Calculated properties

Calculations on the reaction Co(Me-amd)2* → Co(CH3NC(CH3)NCH2)(Me-amd)* + H* on Co/Si-terminated CoSi2(110) (Me-amd: N,N'-dimethylacetamidinate) with r²SCAN+rVV10//rev-vdW-DF2 (remark: the same calculation in rev-vdW-DF2 missed its lab check; may be bound too weakly, as this method favours another spin) yield an activation energy from the adsorbed reactant of 0.92 eV and a saddle-point energy with respect to the gaseous reactant of -2.85 eV.
With rev-vdW-DF2, we obtain for SiH<sub>2</sub>Cl<sub>2</sub>* dissociation to SiH<sub>2</sub>Cl* and Cl* on C<sub>6</sub>H<sub>6</sub>-precovered (1.7 nm⁻²), Si-terminated C54-TiSi<sub>2</sub>(111) (periodic surface cell of 1.82 square nanometres) (remark: this method missed its lab check on clean surfaces' barriers; it may split as it lands; the saddle has no imaginary mode on a rigid slab) an activation energy from the adsorbed reactant of 0.21 eV.
With r²SCAN+rVV10//rev-vdW-DF2, we obtain for SiH<sub>2</sub>I<sub>2</sub>* dissociation into SiH<sub>2</sub>I* and I* on Si-terminated Mo<sub>3</sub>Si(110) with 8.9 preadsorbed Cl atoms per nm² (periodic surface cell of 1.35 square nanometres) (remark: the same calculation in rev-vdW-DF2 missed its lab check on clean surfaces' barriers; it may split as it lands; the layer rearranges into a higher form than its reference, and a lower one may exist) an activation energy from the adsorbed reactant of 3.19 eV.
With r²SCAN+rVV10//rev-vdW-DF2, we obtain for CH<sub>3</sub>CH<sub>2</sub>OH* → CH<sub>2</sub>CH<sub>2</sub>OH* + H* on Ir(111) precovered with 2.9 CH<sub>2</sub>CHCH<sub>2</sub>/nm² (periodic surface cell of 1.03 square nanometres) (remark: the same calculation in rev-vdW-DF2 missed its lab check on clean surfaces' barriers) an activation energy from the adsorbed reactant of 0.73 eV and an E<sub>a</sub>,rev (from separately adsorbed products) of 1.03 eV.
Calculations on Ru(CH<sub>2</sub>C(CH)CH<sub>2</sub>)(CO)<sub>3</sub>* → Ru(CO)<sub>3</sub>* + CH<sub>2</sub>C(CH)CH<sub>2</sub>* on the Al/Ru-terminated RuAl(110) surface with rev-vdW-DF2 (remark: this method missed its lab check; a ligand is bound by another atom than usual; the barrier may be far too high, as the path may not begin at the reactant's lowest pose) yield an activation energy from the adsorbed reactant of 0.73 eV.
Calculations on the reaction Ru(Me-amd)2(CO)2* → Ru(CH3NC(CH3)NCH2)(Me-amd)(CO)2* + H* on Ru(10-15) precovered with 5.9 CH3 per nm² (1.69 nm² cell, Me-amd: N,N'-dimethylacetamidinate) with RPBE//rev-vdW-DF2 (remark: the layer rearranges into a higher form than its reference, and a lower one may exist; the search may have missed a lower arrangement of the layer; the reactant is unbound in this method, so this means little) yield an activation energy from the adsorbed reactant of 0.98 eV.
With rev-vdW-DF2, we obtain for the decomposition of Co(CH<sub>2</sub>CHCH<sub>2</sub>)(CO)<sub>3</sub>* to Co(CO)<sub>3</sub>* + CH<sub>2</sub>CHCH<sub>2</sub>* on I-covered Co/Si-terminated CoSi(100) at 5.1 I/nm² (periodic surface cell of 1.56 square nanometres) (remark: this method missed its lab check on clean surfaces' barriers) an activation energy from the adsorbed reactant of 0.68 eV.
Calculations on the reaction CH3CH* → CH3* + CH* on Si/Ti-terminated Ti5Si3(0001) with RPBE//rev-vdW-DF2 (remark: the program warned about an electronic state) yield an activation energy from the adsorbed reactant of 1.18 eV.
Calculations on the reaction chd* → cyclo[CH2CHCHCHCHCH]* + H* on Rh(111) precovered with 11.9 H per nm² (1.01 nm² cell, chd: 1,3-cyclohexadiene) with optB88-vdW//rev-vdW-DF2 (remark: the same calculation in rev-vdW-DF2 missed its lab check on clean surfaces' barriers) yield an activation energy from the adsorbed reactant of 0.58 eV.
With r²SCAN+rVV10//rev-vdW-DF2, we obtain for the reaction AlCl3F* → AlCl3* + F* on Al-terminated D023-ZrAl3(110) (remark: the same calculation in rev-vdW-DF2 missed its lab check) an activation energy from the adsorbed reactant of 0.20 eV.
With rev-vdW-DF2, we obtain for the decomposition of surface-bound Ni(C<sub>2</sub>H<sub>5</sub>)Cl to surface-bound Ni(C<sub>2</sub>H<sub>4</sub>)Cl and hydrogen adatom on Ni(111) (remark: this method missed its lab check) an activation energy from the adsorbed reactant of 0.56 eV.
Calculations on surface decomposition of Pt(CH<sub>2</sub>CCH<sub>2</sub>)* to Pt* + CH<sub>2</sub>CCH<sub>2</sub>* over Pt(111) with optB88-vdW//rev-vdW-DF2 (remark: the same calculation in rev-vdW-DF2 missed its lab check; the saddle has no imaginary mode on a rigid slab) yield an activation energy from the adsorbed reactant of 0.68 eV.
Calculations on the elementary step CHNH* + * → CH* + NH* on Al-terminated Ni<sub>2</sub>Al<sub>3</sub>(10-11) with optB88-vdW//rev-vdW-DF2 (remark: the same calculation in rev-vdW-DF2 missed its lab check) yield an activation energy from the adsorbed reactant of 1.33 eV.
Calculations on the reaction Ni(EtCp)2* → Ni(EtCp)* + (EtCp)* on Al-terminated NiAl(100) with r²SCAN+rVV10//rev-vdW-DF2 (remark: the same calculation in rev-vdW-DF2 missed its lab check; DFT didn't follow the whole path) yield an activation energy from the adsorbed reactant of 0.00 eV and a saddle-point energy with respect to the gaseous reactant of -2.14 eV.
Calculations on the surface reaction SiI<sub>3</sub>CH<sub>3</sub>(ad) → CH<sub>3</sub>(ad) + SiI<sub>3</sub>(ad) on Si-terminated MoSi<sub>2</sub>(10-11) (hexagonal phase) with rev-vdW-DF2 (remark: this method missed its lab check) yield an activation energy from the adsorbed reactant of 1.59 eV and a saddle-point energy with respect to the gaseous reactant of 0.87 eV.
With r²SCAN+rVV10//rev-vdW-DF2, we obtain for the reaction SiCH3* → CH3* + Si* on Si-terminated TaSi2(10-12) precovered with 11.8 Si per nm² (periodic surface cell of 1.53 square nanometres) (remark: the same calculation in rev-vdW-DF2 missed its lab check on clean surfaces' barriers; the surface itself rearranges; the barrier may be too high, as the path starts above the reactants' lowest state) an activation energy from the adsorbed reactant of 1.97 eV and an E<sub>a</sub>,rev (from separately adsorbed products) of 2.36 eV.
With RPBE//rev-vdW-DF2, we obtain for the decomposition of surface-bound MoO<sub>2</sub>Cl<sub>2</sub> to surface-bound MoO<sub>2</sub>Cl and Cl on Mo(110) with 10.7 coadsorbed O atoms per nm² (periodic surface cell of 1.12 square nanometres) (remark: the layer rearranges into a higher form than its reference, and a lower one may exist; an adsorbed state may be short-lived; it may split as it lands; the layer has a lower arrangement that the search missed; the saddle has no imaginary mode on a rigid slab; DFT didn't follow the whole path) an activation energy from the adsorbed reactant of 0.04 eV.
With rev-vdW-DF2, we obtain for the surface reaction AlCl3(ads) → AlCl2(ads) + Cl(ads) on Al/Ir-terminated IrAl(110) initially covered with 9.8 F adatoms per nm² (1.02 nm² cell) (remark: this method missed its lab check on clean surfaces' barriers; the surface itself rearranges; the layer rearranges into a lower form than its reference; an adsorbed state may be short-lived; it may split as it lands; the layer has a lower arrangement that the search missed; counts from the reactant's rearranged layer; the search may have missed a lower arrangement of the layer; may include a further rebuilding of the surface) an activation energy from the adsorbed reactant of 0.07 eV.
With RPBE//rev-vdW-DF2, we obtain for CH<sub>3</sub>CHCHC* dissociation to CH<sub>2</sub>CHCHC* + H* over Si-terminated HfSi(210) (lattice constants b < c < a) an activation energy from the adsorbed reactant of 1.13 eV.
Calculations on F elimination from adsorbed SiCl<sub>3</sub>F to adsorbed SiCl<sub>3</sub> on Si-terminated ZrSi<sub>2</sub>(021) (lattice axes c < a < b) with r²SCAN+rVV10//rev-vdW-DF2 (remark: the same calculation in rev-vdW-DF2 missed its lab check; a lower path, on which other bonds change too, may exist; DFT didn't follow the whole path) yield an activation energy from the adsorbed reactant of 0.80 eV and a saddle-point energy with respect to the gaseous reactant of 0.43 eV.
With rev-vdW-DF2, we obtain for the reaction Cu(P(CH3)3)(acac)* → Cu(CH3C(O)CHC(CH2)O)(P(CH3)3)* + H* on Al/Cu-terminated η2-CuAl(001) (axes b < c < a) (acac: acetylacetonate) (remark: this method missed its lab check) an activation energy from the adsorbed reactant of 0.63 eV and a saddle-point energy with respect to the gaseous reactant of -2.64 eV.
Calculations on the SiHCl<sub>3</sub>* → SiHCl<sub>2</sub>* + Cl* step on Si-terminated NiSi<sub>2</sub>(111) at a PF<sub>3</sub> precoverage of 1.7 nm⁻² (periodic surface cell of 1.15 square nanometres) with r²SCAN+rVV10//rev-vdW-DF2 (remark: the same calculation in rev-vdW-DF2 missed its lab check on clean surfaces' barriers; DFT didn't follow the whole path) yield an activation energy from the adsorbed reactant of 0.57 eV and a saddle-point energy with respect to the gaseous reactant of 0.14 eV.
With r²SCAN+rVV10//rev-vdW-DF2, we obtain for the reaction HfCpNCl* → HfCpN* + Cl* on Hf/N-terminated HfN(100) (remark: the same calculation in rev-vdW-DF2 missed its lab check) an activation energy from the adsorbed reactant of 0.69 eV.
With rev-vdW-DF2, we obtain for HCO* → CH* + O* on the Si-terminated Mo<sub>5</sub>Si<sub>3</sub>(110) surface (remark: this method missed its lab check) an activation energy from the adsorbed reactant of 0.65 eV.
With RPBE//rev-vdW-DF2, we obtain for the reaction Si3H8* → SiH3SiH2SiH2* + H* on Si-terminated IrSi(011) (axes b < a < c) precovered with 4.4 PF3 per nm² (periodic surface cell of 1.57 square nanometres) (remark: the reactant is unbound in this method, so this means little) an activation energy from the adsorbed reactant of 1.97 eV.
With r²SCAN+rVV10//rev-vdW-DF2, we obtain for the reaction ScCp3* → ScCp2* + (Cp)* on Al/Sc-terminated Al3Sc(111) precovered with 6.9 CH3 per nm² (2.03 nm² cell) (remark: the same calculation in rev-vdW-DF2 missed its lab check on clean surfaces' barriers; the surface itself rearranges; the layer rearranges into a higher form than its reference, and a lower one may exist; only an estimate, as no saddle converged) an activation energy from the adsorbed reactant of 0.88 eV.
With rev-vdW-DF2, we obtain for SiH<sub>3</sub>Cl* dissociation into SiH<sub>2</sub>Cl* and H* on Si-terminated NbSi<sub>2</sub>(10-12) with 5.2 preadsorbed I atoms per nm² (periodic surface cell of 1.53 square nanometres) (remark: this method missed its lab check on clean surfaces' barriers; the saddle has no imaginary mode on a rigid slab; the layer rearranges into a higher form than its reference, and a lower one may exist; getting through the layer probably has a higher barrier) an activation energy from the adsorbed reactant of 0.15 eV, an E<sub>a</sub>,rev (from separately adsorbed products) of 0.56 eV and a saddle-point energy with respect to the gaseous reactant of -0.32 eV.
Calculations on the reaction Co(tmeda)(C2H4)Cl* → Co(tmeda)Cl* + C2H4* on Co(0001) (tmeda: tetramethylethylenediamine) with RPBE//rev-vdW-DF2 (remark: a bond is so stretched that an adsorbate may be little more than its pieces; only an estimate, as no saddle converged; the top lies below the separated reactants or products) yield an activation energy from the adsorbed reactant of -0.10 eV.
With rev-vdW-DF2, we obtain for Rh(CH<sub>2</sub>CHCH<sub>2</sub>)(CO)<sub>2</sub>* → Rh(CO)<sub>2</sub>* + CH<sub>2</sub>CHCH<sub>2</sub>* on the (110) face of RhAl, Al/Rh-terminated, with 4.0 C<sub>2</sub>H<sub>5</sub> nm⁻² preadsorbed (periodic surface cell of 1.01 square nanometres) (remark: this method missed its lab check on clean surfaces' barriers; the layer rearranges into a higher form than its reference, and a lower one may exist; DFT didn't follow the whole path) an activation energy from the adsorbed reactant of 1.29 eV.